At the MACE-MPA-0 (machine-learned potential) level, Al3PAs2 in P3m1 (remark: without LO-TO splitting) shows a top zone-centre optical mode of 407 cm^-1.
In experiments on unstrained TiO2 (rutile, P42/mnm), the highest zone-centre phonon is 826 cm⁻¹ (Raman-active B2g mode). At the Buckingham (force field) level, rutile TiO2 in P42/mnm (+1.5% biaxial strain in the (001) plane, other dimensions held) (remark: without LO-TO splitting) shows a top zone-centre optical mode of 817 cm^-1.
At the WC level, an ultrathin sheet of ZrS₂ (zirconium disulphide) (uniaxial ε = -1.5% along the shortest lattice translation) (remark: without LO-TO splitting) shows a top zone-centre optical mode of 349 cm^-1.
At the GFN1-xTB (tight binding) level, In6P5As in C222 (-2.4% biaxial strain in the (001) plane) (remark: without LO-TO splitting) shows a top zone-centre optical mode of 356 cm^-1.
According to rev-vdW-DF2, an ultrathin sheet of ordered Sn₀.₅Ge₀.₅Se (in-plane εxx = εyy = +4%) (remark: without LO-TO splitting) has a top zone-centre optical mode of 220 cm^-1.
At the SevenNet-l3i5 (machine-learned potential) level, tetragonal Cd₂GaNbO₆ in P4/mmm, #123 (remark: without LO-TO splitting) shows a top zone-centre optical mode of 756 cm^-1.
According to MACE-MPA-0 (machine-learned potential), hexagonal Y₂MnCrO₆ in P6̄m2, #187 (remark: without LO-TO splitting) has a top zone-centre optical mode of 704 cm^-1.
At the DFT-PBEsol level, Zn3In in Pm-3m (remark: without LO-TO splitting) shows a top zone-centre optical mode of 161 cm^-1.